Computed values

Formula	Symmetry	Functional	Calculated band gap Eg [eV]
SrHgCd2F8	Pmmm	HSE06	4.51